First-principles data

formula	space group	case	theory	remark	result
Ti2PtNiGe2	Pm	neutral Pt vacancy (site 2 of 4), 48-atom cell	HISS	-	calculated maximum gap around the Fermi energy 0.586 eV; calculated HOMO-LUMO energy gap ΔEHL 0.586 eV
Zr3Pt3ZnGa2	Amm2	-	DFT (PBEsol)	-	D(E) averaged from about 0.4 eV below to about 0.4 eV above EF 0.457 states/eV per atom
Ti2Ru3Ni2Al3	C2/m	-	DFT-LDA	-	D(E) averaged from about 0.2 eV below to about 0.2 eV above EF 0.575 states/eV per atom
KRbNbBr2I4	C2	-	DFT (r2SCAN)	-	volume per atom 39 Å³/atom
HfPtCd	P21/m	-	DFT (r2SCAN)	-	unit-cell edge length a 4.749 Å; unit cell dimension b 5.688 Å; unit-cell parameter c 4.752 Å; mass per unit volume 14.53 g/cm3; average nearest-neighbour interatomic distance 2.775 Å; average distance from Cd to its 12 nearest neighbors 3.047 Å
LiCaUF8	I-4	neutral interstitial He atom (He_i), calculated in a cell of 33 atoms	r2SCANh	doubtful	calculated maximum gap around the Fermi energy 2.457 eV
Sr4Zn4BiAs3F4	I4mm	-	hybrid DFT (HSE06)	-	mass per unit volume 5.709 g/cm3; average nearest-neighbour interatomic distance 2.546 Å; unit-cell edge length a 5.919 Å; unit-cell parameter c 18.62 Å; average distance from Bi to its 4 nearest neighbors 2.774 Å; average distance from As to its 4 nearest neighbors 2.586 Å
In3N2As	P3m1	Ge incorporated on the As sublattice (Ge_As) (site 2 of 2), on 1 of 6 sublattice sites	DFT (PBEsol)	doubtful: the moment doesn't fit the electron count, so bands are partly filled on this k-mesh	net spin magnetisation per cell 0.625 μB; maximum local spin moment 0.076 μB
Fe3Co3Ni(110) surface	I4mm	8.7 Å thin film	DFT (r2SCAN)	-	average nearest-neighbour interatomic distance 2.462 Å; extent of the slab's atomic coordinates along the surface normal 7.074 Å; minimum interatomic distance 2.440 Å
CsNiBr3	P63/mmc	(11-20) surface, 7.4 Å film	r2SCAN+rVV10	-	maximum local spin moment 1.557 μB
ZrS3	P21/m	Fe substituting for S (site 1 of 3), 4.17% Fe	CAM-B3LYP	-	net spin magnetisation per cell 2 μB; maximum local spin moment 2.683 μB
HfNb2WC3	R3m	-	DFT (PBEsol)	-	D(E) averaged from about 0.4 eV below to about 0.4 eV above EF 0.365 states/eV per atom
AuInSn	P42/mmc	Al incorporated on the Sn sublattice (Al_Sn), on 1 of 8 sublattice sites	r2SCAN-L	-	D(E) averaged from about 0.4 eV below to about 0.4 eV above EF 0.360 states/eV per atom
RbCaBrI2	P21/m	-	DFT (PBEsol)	-	volume per atom 41 Å³/atom
Ag4Zn	C2/m	Pt incorporated on the Ag sublattice (Pt_Ag), on 1 of 24 sublattice sites	PET-MAD-S 1.6 (machine-learned potential)	-	substitutional energy -0.6 eV
InGa4P5	R3m	neutral missing Ga atom (v_Ga) (site 2 of 4), 30-atom supercell, elemental reference states	BLYP+D3(BJ)	doubtful: it includes the strain energy of another functional's geometry	formation enthalpy 4.2 eV